SiO₂ (amorphous, surface OH: 4.1 nm⁻²), band of the O-H stretch of hydrogen-bonded OH bonded to Si (one mode per cell) at the reacting site after the step O-H* + (O)2Hf(C5H5)(NMe2)* → (O)3Hf(C5H5)* + HNMe2 (earlier: HfCp(NMe2)3 binds at O-H and loses NMe2 as HNMe2, then the grafted group loses NMe2 as HNMe2 to another O-H), simulation cell of 1.5 nm²; PBEsol (remark: not checked against measurements; one small patch, and a learned potential made the glass; the product may have lower forms); infrared band strength per cell for out-of-plane polarisation 0.0 km/mol